An O atom (bonded to 1 In, 2 Ga and 1 Zn; 3.84 Å from the defect) at an O vacancy holding two H (charge +2; as one H on metal and a hydroxyl; the missing O was bonded to 3 Zn; nearest metals Zn at 1.8 Å, Zn at 2.2 Å, Zn at 2.5 Å, Zn at 3.2 Å and In at 3.7 Å) in melt-quenched amorphous InGaZnO4 (quench rate 270 K/ps) was studied in HSE06 on r2SCAN geometries (remark: such values missed their lab check; a learned potential made the glass), where its C_Q (e²qQ/h) of ¹⁷O equals 3.73 MHz.